DFT results

B1 MgO, substitutional vanadium impurity at the magnesium site, Δμi = 0 for all elements, relative to the elemental phases; rev-vdW-DF2 with HSE06 band edges (remark: not checked against measurements); formation energy with Fermi level in mid gap: 1.74 eV; most stable charge with Fermi level in mid gap: 1 e
3R-MoS₂ [R3m], interstitial nickel, Δμi = 0 for all elements, relative to the elemental phases; rev-vdW-DF2 with HSE06 band edges (remark: a lower state may be missing; not checked against measurements); formation energy with Fermi level in mid gap: 0.44 eV; most stable charge with Fermi level in mid gap: 0.00 e
β-Si₃N₄, substitutional bismuth impurity at the silicon site, Δμi = 0 for all elements, relative to the elemental phases; hybrid DFT (HSE06) (remark: not checked against measurements); formation energy with Fermi level in mid gap: 7.61 eV; most stable charge with Fermi level in mid gap: -1 e; formation energy with Fermi level at valence band top (charge +1): 6.51 eV; formation energy with Fermi level at valence band top (charge -1): 10.49 eV; formation energy with Fermi level at valence band top (charge -2): 15.34 eV; formation energy with Fermi level at valence band top (charge -3): 20.41 eV
hexagonal La₂O₃ [P3̄m1], substitutional zinc impurity at the lanthanum site, Δμi = 0 for all elements, relative to the elemental phases; r²SCAN with HSE06 band edges (remark: not checked against measurements); formation energy with Fermi level in mid gap: 5.84 eV; most stable charge with Fermi level in mid gap: -1 e
cuprite (Cu₂O), substitutional phosphorus impurity at the oxygen site, Δμi = 0 for all elements, relative to the elemental phases; r²SCAN with HSE06 band edges (remark: not converged with the cell's size; not checked against measurements); formation energy with Fermi level in mid gap: 2.46 eV; most stable charge with Fermi level in mid gap: 0.00 e
sinoite (Si₂ON₂), interstitial copper, Δμi = 0 for all elements, relative to the elemental phases; rev-vdW-DF2 with HSE06 band edges (remark: a lower state may be missing; not checked against measurements); formation energy with Fermi level in mid gap: 2.46 eV; most stable charge with Fermi level in mid gap: 1 e
trigonal YOF, substitutional tantalum impurity at the yttrium site, Δμi = 0 for all elements, relative to the elemental phases; hybrid DFT (HSE06) (remark: a hybrid suits this metal reservoir poorly; not checked against measurements); formation energy with Fermi level in mid gap: 2.90 eV; most stable charge with Fermi level in mid gap: 2 e; formation energy with Fermi level at valence band top (charge +2): -3.73 eV; formation energy with Fermi level at valence band top (charge +1): 0.88 eV; formation energy with Fermi level at valence band top (charge 0): 5.98 eV; formation energy with Fermi level at valence band top (charge -2): 18.06 eV
tetragonal perovskite PbTiO₃, substitutional indium impurity at the lead site, Δμi = 0 for all elements, relative to the elemental phases; r²SCAN with HSE06 band edges (remark: not checked against measurements); formation energy with Fermi level in mid gap: 0.32 eV; most stable charge with Fermi level in mid gap: 1 e
cubic BAs [F4̄3m], substitutional beryllium impurity at the boron site, Δμi = 0 for all elements, relative to the elemental phases; hybrid DFT (HSE06) (remark: not checked against measurements); formation energy with Fermi level in mid gap: -0.09 eV; most stable charge with Fermi level in mid gap: -1 e; formation energy with Fermi level at valence band top (charge 0): 0.59 eV; formation energy with Fermi level at valence band top (charge -1): 0.82 eV
zinc-blende InP [F4̄3m], substitutional germanium impurity at the phosphorus site, Δμi = 0 for all elements, relative to the elemental phases; rev-vdW-DF2 with HSE06 band edges (remark: not checked against measurements); formation energy with Fermi level in mid gap: 1.35 eV; most stable charge with Fermi level in mid gap: -1 e
C [Fd-3m], Zr on C's site, with the pure elements as reservoirs; rev-vdW-DF2 with HSE06 band edges (remark: not converged with the cell's size; not checked against measurements); formation energy with Fermi level in mid gap: 13.41 eV; most stable charge with Fermi level in mid gap: 0.00 e
zircon-type ZrSiO₄, substitutional iridium impurity at the zirconium site, Δμi = 0 for all elements, relative to the elemental phases; r²SCAN with HSE06 band edges (remark: not checked against measurements); formation energy with Fermi level in mid gap: 12.05 eV; most stable charge with Fermi level in mid gap: -1 e